Calculated properties

scalar-relativistic r²SCAN predicts that an isolated pair of neutral O and Sr atoms (lowest electronic state found, relative to the separate atoms) (remark: not checked against measurements) has a V(r = 0.45 Å) of 868.1 eV, a V(r = 0.5 Å) of 646.5 eV, a V(r = 0.6 Å) of 376.7 eV, a V(r = 0.7 Å) of 221.1 eV, a V(r = 0.8 Å) of 127.9 eV and a V(r = 0.9 Å) of 73.43 eV.